HSE06 predicts that the (11-20) surface of RbY2TlS4 (P-6m2) (10.0 Å film) has a calculated lowest direct bandgap of 3.021 eV.
PBEsol predicts that the CuGe3As4(010) surface (Pmn21) (13.3 Å film) has a surface energy γ of 0.56 J m-2.